Computed values

formula & symmetry & case & method & remark & result \\
\hline
interstitial B at the coincidence interface of Al-terminated θ-CuAl2(001) with two sheets of graphene & - & one solute atom per 1.08 nm², matched at 3:20 surface cells, rotated by 15°, graphene strained by 3.5% and -0.4% & RPBE+D4 & not checked against measurements; an idealized interface, with no sites tried inside the graphene & energy of the solute at its most stable segregation site minus that at an interstitial site in bulk CuAl2 0.06 eV \\
gaseous ScBr2(NH2) & - & name: amidodibromoscandium & ωB97M-V//ωB97X-D3(BJ) & not checked against measurements & vertical ionization energy 10.24 eV; adiabatic ionisation potential (AIP) 9.43 eV; vertical electron affinity 1.02 eV; adiabatic electron affinity (EA_a) 1.30 eV; anion vertical detachment energy 1.51 eV \\
cubic boron nitride & F-43m, #216 & H interstitial defect, charge 0, spin 1/2, about C3v symmetry, nucleus: N with 4 B at 1.51 to 1.57 Å, 1.51 Å from the atom with the most spin, mean of 3 alike & DD-PBE0 on HSE06 geometries & - & isotropic hyperfine parameter A_iso of ¹⁴N -4.78 MHz; nitrogen-14 anisotropic hyperfine parameter (A∥ − a)/2 1.46 MHz; ¹⁴N quadrupole coupling constant e²qQ/h 0.77 MHz; site spin magnetisation (Voronoi-cell integration) 0.013 electrons \\
pristine (100) facet of TiN & - & recoil ejection of Ti from the surface, Ti knocked outward at 0° to the surface normal, starting 0.16 Å below the highest atom, 5 Ti-N bonds to the substrate, 0.71 nm² supercell at 0 K & PBEsol on r²SCAN geometries & not checked against measurements; the free atom's calculated spin isn't the real one's & energy required to fully detach neutral Ti without re-optimisation of any atomic positions 10.83 eV \\
low-density non-crystalline InGaZnO4 (mass density 5.53 g/cm³) & - & 12 non-hydroxyl O atoms (those within 4 Å of the defect) at interstitial H (charge -1; as a hydroxyl; nearest metals In at 2.5 Å, Ga at 2.5 Å, Ga at 2.6 Å, Zn at 2.6 Å and In at 3.1 Å) & r²SCAN & not checked against measurements; a learned potential made the glass; metals trap two of the electrons, and in HSE06 such forms are almost never as stable as charge +1; includes a lasting rearrangement of the glass; without the cell's charged background, about 0.2 eV higher per unit of positive charge & mean initial-state ΔE_B(O 1s) relative to the same atoms with no defect 0.06 eV \\
amorphous oxide of Ga and Zn in the atomic ratio 5:1 & - & H atom (neighbours Ga at 1.55 Å (which has 3 O), Ga at 2.04 Å (4 O); nearest O at 2.40 and 2.53 Å) at interstitial H (charge -1; as H on metal; nearest metals Ga at 1.5 Å, Ga at 2.0 Å, Ga at 3.2 Å, Zn at 3.3 Å and Ga at 3.6 Å) & LAK on r²SCAN geometries & such values missed their lab check, which had only other elements; a learned potential made the glass; usually not the lowest form at this charge; includes a lasting rearrangement of the glass & ²H C_Q 0.083 MHz; asymmetry parameter of the nuclear quadrupole interaction 0.24 \\
the reaction CCHCO* → CHC* + CO* on Rh(211) & - & - & RPBE//rev-vdW-DF2 & not checked against measurements & ΔE of reaction with adsorbates at infinite separation -1.09 eV \\
single Hf atom on freestanding pristine monolayer 1H-MoS2 & - & - & HSE06+rVV10 on r²SCAN+rVV10 geometries & not checked against measurements; a trap on the path costs more to leave; assumes that the spin changes freely & through-sheet diffusion barrier from where the atom lands 1.99 eV \\
orthorhombic disilicon dinitride oxide & Cmc21, #36 & P dopant on a Si site, charge +1, atom: O with 1 P at 1.56 Å and 1 Si at 1.69 Å, 1.6 Å from the defect & HSE06 ΔSCF on r²SCAN geometries & such values missed their lab check & O 1s core-electron binding energy shift (ΔCEBE) relative to the pristine lattice 1.77 eV \\
OH-covered SiO2 (101) surface (α-cristobalite model) with 4.9 (Si-O)3Si-OH groups per nm² & - & etch step (*CH2)(*O)2SiF + H(g) → (*O)2SiF• + *CH3 (H• breaking the Si-C back bond, from the C side; CH2 in place of one of the site's O neighbours), cell area 1.63 nm² & HSE06-D3(BJ)//r²SCAN+rVV10 & this method missed its lab check on barriers; semilocal DFT tends to lower or remove radicals' barriers & intrinsic barrier from the adsorbed state 1.35 eV; transition state energy with respect to the separated reactants 1.33 eV; overall activation barrier (maximum energy increase from any state to a subsequent one) 1.35 eV \\
reaction cyclo[CH2CHCHCHCHCH]* → C6H6* + H* on Si-terminated C49-TiSi2(021) (axes a < c < b) & - & - & harmonic transition-state theory on rev-vdW-DF2 & this method missed its lab check on barriers & log10 of the reverse reaction rate per site in s⁻¹ at unit coverages and 300 °C 2.8 \\
crystalline InGaZnO4 (R3m) at a substitutional Sn doping level of 3.1×10²¹/cm³ (Ga-site fraction 25%) & - & crystal with separate Ga and Zn layers, neutral dopants in a periodic supercell, undoped r2SCAN lattice parameters, without SOC & r²SCAN & the same calculation in HSE06 missed its lab check & calculated energy gap change of the dopant-free host with an equal number of excess electrons in a homogeneous neutralizing background -0.003 eV; blue shift of the absorption edge of the undoped host at the same electron concentration in jellium 1.999 eV; electron effective mass from the plasma frequency (undoped host in jellium, same n) 0.656 m₀; intraband plasma frequency of the pure host at equal electron doping with a homogeneous neutralizing background 2.54 eV \\